Calculated properties

Ta6PdPt (space group Pm-3, #200), +0.8% [111] uniaxial strain
functional: BEEF-vdW
near-Fermi-level density of states (DOS, window half-width ≈ 0.2 eV): 1.077 states/eV per atom
strain energy Es: 0.637 meV per atom
uniaxial stress (+ tensile, − compressive): 1.485 GPa

Na2SiSe3 (space group P21/c)
functional: DFT-PBEsol
calculated electronic band gap: 1.9 eV

Ta4NbGa3 (space group I4/mmm, #139)
functional: DFT-r2SCAN
near-Fermi-level density of states (DOS, window half-width ≈ 0.2 eV): 0.454 states/eV per atom

C2H4Se2 (space group Pna2_1, #33)
functional: r2SCAN+D3(BJ)
atomic volume: 15 Å³/atom

Mg6S2Se3Te (space group Pm)
functional: DFT (LDA)
calculated electronic band gap: 1.5 eV

TaB3 (space group R-3m)
functional: DFT-r2SCAN
formation enthalpy: -0.5 eV atom⁻¹

Ta4Mo3 (space group C2/m, #12)
functional: DFT-r2SCAN
shortest center-to-vertex distance in the Mo coordination polyhedron: 2.732 angstrom
longest Mo–X distance (X = first-shell neighbor): 2.838 angstrom

ordered K0.5Na0.5CuTe0.5Se0.5 (space group P-3m1, #164), sheared by +1.8% between the [11-20] and [1-100] axes
functional: DFT-HSE06
calculated Eg^dir: 0.796 eV